Simulation summary

crystal & space group & case & theory & remark & result & measured \\
\hline
In3Al2P5 & Imm2 & neutral P vacancy (site 1 of 3), 30-atom cell, from the pure elements & MACE-MPA-0 (machine-learned potential) & - & ΔE_f 2.23 eV & - \\
A15 Nb3Sn & Pm-3n & As substituting for Sn, 1 in 8 & r2SCAN & - & electronic density of states near the Fermi level (within about 0.4 eV) 1.034 states/eV per atom & - \\
cadmium chloride (CdCl2) & P-4m2 & - & r²SCAN+D3(BJ) & - & cell parameter a 4.074 Å; c 5.062 Å & - \\
MoSe4W & Pmma & sheet, 1 layer & LDA & - & electron affinity χ 3.97 eV & - \\
Cd2MgO2S2Zn & Amm2 & - & PBE & - & compression modulus 69 GPa & - \\
(1 0 0) HfS4Zr surface & I-4m2 & 5.1 Å film & r2SCAN & - & average distance from each atom to its closest neighbor 2.415 Å; film thickness measured between the outermost atomic centers 2.942 Å; minimum atomic pair distance r_min 2.340 Å & - \\
La2S3 & Pnma & (010) surface, 8.2 Å film & PBEsol+D3 & - & electron affinity χ 3.17 eV & - \\
(11-20) GeSi surface & P3m1 & 7.8 Å film, hydrogen-capped & PBEsol & - & electron affinity χ 3.43 eV & - \\
Si2CGe & P3m1 & - & PBE & - & electronic density of states near the Fermi level (within about 0.2 eV) 0.175 states/eV per atom & - \\
GaIn3SSe3 & P3m1 & Sb substituting for S, under -3% of biaxial strain in the (0001) plane (on the ordered crystal's own axes), 1 in 4 & r²SCAN+D3(BJ)-ATM & doubtful & total spin magnetic moment of the cell 0.360 Bohr magnetons; maximum site-projected spin moment 0.045 Bohr magnetons & - \\
(1 0 0) CK surface & Immm & 11.7 Å film & HSE03 & - & valence band maximum below the vacuum level 4.55 eV & - \\
(11-20) HgMgSeTe surface & R3m & 13.5 Å film & PBE0@PBE & - & valence band maximum below the vacuum level 6.07 eV & - \\
ReS3SeSn & P3m1 & - & vdW-DF-cx & - & electronic density of states near the Fermi level (within about 0.4 eV) 0.453 states/eV per atom & - \\
Mo4Se3Te5 & Pm & In substituting for Mo (site 4 of 4), 25% In & r²SCAN+rVV10 & - & electronic density of states near the Fermi level (within about 0.4 eV) 0.450 states/eV per atom & - \\
P7SbSn4Zn4 & P1 & - & r2SCAN & - & reciprocal of the direction-averaged inverse hole effective mass 0.167 m0; energy of mixing ΔE_mix (reference states: ZnSnSb2 and ZnSnP2, both in space group I-42d) 24.65 meV atom⁻¹ & - \\
PdNiSi4 & R-3m & neutral Pd interstitial, 24-atom cell, from the pure elements & PET-OMat-S (machine-learned potential) & doubtful: it relaxed to a cell whose proportions differ from the given one's by over 8% & ΔE_f 0.82 eV & - \\
boron nitride (BN) & P-6m2 & sheet, 1 layer & SevenNet-l3i5 (machine-learned potential) & doubtful: it includes the strain energy of another functional's geometry & E_f -1.32 eV atom⁻¹ & - \\
AsSSbTe2 & - & neutral vacancy on the S sublattice in a sheet, under +1.5% of biaxial strain in its plane, 35-atom cell & PBE & doubtful & electron affinity χ 4.89 eV & - \\
scandium aluminate (ScAlO3) & R3c & - & PBEsol & - & C13 100.5 GPa; C33 255.2 GPa; C44 103.6 GPa; Poisson's ratio from the Hill-averaged bulk and shear moduli 0.271 & - \\
Al4Ba & I4/mmm & neutral vacancy on the Al sublattice (5-fold site), 45-atom cell, Al-rich & r2SCAN & doubtful & ΔE_f 1.51 eV & - \\
tin disulfide (SnS2) & - & neutral vacancy on the S sublattice in a sheet, 36-atom cell, Sn-rich & r2SCAN & doubtful: it includes the strain energy of another functional's geometry & ΔE_f 1.30 eV & - \\
SbI4 & Imma & Pb substituting for Sb, 1 in 6 & LDA & - & energy of substitution -0.42 eV & - \\
HfO4W & P21/c & - & PBEsol & - & electronic density of states near the Fermi level (within about 0.4 eV) 0.534 states/eV per atom & - \\
(11-20) AlIn2NP2 surface & P3m1 & 5.8 Å film & r2SCAN & - & surface energy per unit area 0.86 J m⁻² & - \\
lithium gallate (LiGaO2) & P4/mmm & (1 1 0) face, 4.2 Å film & PBE+D3(BJ) & - & surface energy per unit area 0.69 J m⁻² & - \\
(1 1 0) TaTi surface & Pm-3m & 9.3 Å film & rev-vdW-DF2 & - & electronic density of states near the Fermi level (within about 0.2 eV) 1.675 states/eV per atom & - \\
(0 0 1) cubic GaMo4S8 surface & - & 9.7 Å film & r²SCAN+D3(BJ)-ATM & doubtful: it includes the strain energy of another functional's geometry & surface energy per unit area 0.60 J m⁻² & - \\
(11-20) Bi3Pd2Pt surface & R-3c & 11.2 Å film & PBE & - & work function Φ 4.18 eV & - \\
Mo2S2SeTe & Cm & sheet, 1 layer & LDA & doubtful & CBM effective mass 0.99 m0 & - \\
InMg & Cmmm & under -2% of biaxial strain in the (110) plane ({100} on the underlying cubic axes) & PBE & - & electronic density of states near the Fermi level (within about 0.4 eV) 0.409 states/eV per atom & - \\
(1 0 0) t-zirconia surface & - & 9.0 Å film & LDA & doubtful: it includes the strain energy of another functional's geometry & surface energy per unit area 1.77 J m⁻² & ZrO2 (tetragonal, P42/nmc): mean surface energy 0.9 J/m² (powder, nanostructure, surface enthalpy, nanocrystalline, area from XRD crystallite size, oxide melt solution calorimetry) \\
LiPd2Cu & Fm-3m & (110) surface, 8.5 Å film & LDA & - & work function Φ 4.82 eV & - \\